Computed values

In the lab, AuF3 (P6122) shows a formation enthalpy of -83.3 kcal/mol, or -0.903 eV/atom (298 K). Within r2SCAN+rVV10, gold(III) fluoride (AuF₃) (P6₁22) is found to have an energy of formation of -1.15 eV/atom. MnIn₅Br₈ (R3m) was studied in r2SCAN+U+rVV10, where its energy of formation equals -0.76 eV/atom. PbPtTeO6 (P-31c) was studied in r²SCAN, where its energy of formation equals -1.04 eV/atom. Sc₃Rh₂Pt (P4/mmm) was studied in r²SCAN, where its energy of formation equals -1.14 eV/atom. Within r²SCAN, Ti₂Nb₄In₃C₃ (C2/c) is found to have an energy of formation of -0.63 eV/atom. YZr₃ (P6₃/mmc) was studied in r²SCAN, where its energy of formation equals 0.08 eV/atom. Within r²SCAN, CaMg2Ag (Cmcm) is found to have an energy of formation of -0.21 eV/atom. Within r²SCAN, V₄CrIr₅ (P4/mmm) is found to have an energy of formation of -0.49 eV/atom. La₆CoIn (C2/m) was studied in r²SCAN, where its energy of formation equals -0.14 eV/atom. FeInCrF6 (C2) was studied in r2SCAN+U, where its energy of formation equals -2.58 eV/atom. Nb4AlSnC2 (P-6m2) was studied in r²SCAN, where its energy of formation equals -0.53 eV/atom. ScNi3Al9 (R32) was studied in r²SCAN, where its energy of formation equals -0.54 eV/atom. Cu5ZnGa2 (I4/mmm) was studied in r²SCAN, where its energy of formation equals -0.09 eV/atom. Within r²SCAN, Nb₃Fe₈In (P3m1) is found to have an energy of formation of -0.01 eV/atom. Within r2SCAN+rVV10, C₁₈H₁₀S₂ (P2₁/c) is found to have an energy of formation of 0.04 eV/atom. Sc₂Ti₄O₉ (Cc) was studied in r2SCAN+U, where its energy of formation equals -3.39 eV/atom.